NiPdTi2 (Pm)
functional: DFT (PBEsol)
remark: doubtful: the cell and its end members may not have kept one structure
NiTi–PdTi mixing energy (P21/m endmembers as reference): 44.37 meV atom⁻¹